Simulation summary

With DFT-PBE, we obtain for a (10-10)-oriented surface of trigonal TiTa2C3 [P-3m1] (thickness t = 8.2 Å) a density of states N(E) averaged over approximately EF ± 0.2 eV of 0.384 states/eV per atom.

With PET-OMat-S (machine-learned potential), we obtain for orthorhombic TiSiGe [F222] a mean atomic volume of 15.2 Å3/atom.

Calculations on cubic ordered Cs0.25K0.75NaSe [P-43m] with PBEsol+D3 yield an electron band mass of 0.28 m_e.

Calculations on a (11-20)-oriented surface of trigonal Cd2MgO3 [P3m1] (thickness t = 5.1 Å) with RPBE yield a calculated bandgap of 1.25 eV.

With DFT-HSE06, we obtain for an isolated sheet of tetragonal LiSbSe2 [P4/nmm] (1-layer-thick film) (remark: doubtful: the step to a band edge, which was taken from another method's bands, may not hold here) an ionization potential (IP) of 4.63 eV.

With DFT (LDA), we obtain for an isolated sheet of monoclinic ordered Mg0.5Hg0.5I2 [P2_1/m] (1-layer-thick film) (remark: doubtful) a hole effective mass (harmonic mean over directions) of 0.901 m_e.

With DFT (LDA), we obtain for zinc-blende GaN [F-43m] (remark: doubtful: it includes the strain energy of another functional's geometry) a formation energy from the elements of -0.71 eV per atom. When GaN (P63mc) is measured, the formation enthalpy is -160 kJ/mol.

With PET-OMat-S (machine-learned potential), we obtain for rhombohedral AlNiO3 [R-3] a mean atomic volume of 9.3 Å3/atom.